- the aqueous cleavage of the Si-O bond of Si(OH)-O at a corner of the cube Si8O12, whose other corners bear H (a cluster model of SiO2) by water (helped by H3PO4), 3 further explicit waters, etchant at 1 mol/L, associative path: B3LYP-D4/C-PCM (remark: this method missed its lab check) Gibbs free energy increase at 25 °C between the two points that define the ωB97M-V barrier 88.4 kJ mol⁻¹
- wurtzite Al0.67Sc0.33N with Hf on 8.33% of the cation sites and C on 8.33% of the anion sites, stress-free, one quasi-random Al28Sc16Hf4C4N44 cell, single domain: hybrid DFT (HSE06) (remark: not checked against measurements) piezoelectric constant e33 3.07 C m⁻², piezoelectric constant e31 -0.77 C m⁻², piezoelectric constant e15 -0.17 C m⁻², effective piezoelectric stress coefficient e31,f of a clamped film -3.05 C m⁻²
- polar orthorhombic (Pca21) HfO2 with Mg on 6.25% of the cation sites and Nb on 12.5% of the cation sites, stress-free, one quasi-random Hf26Nb4Mg2O64 cell: r2SCAN+rVV10 average effective coordination number of O 3.3, average bond distance of O to its bonded neighbors 2.112 Å
- O diffusion along the Σ7 (321)[-111] symmetric tilt grain boundary in fcc Cu: DFT-PBEsol (remark: the same calculation in r2SCAN missed its lab check) segregation energy referenced to the solute's lowest-energy site in bulk Cu (negative values favor segregation) -0.96 eV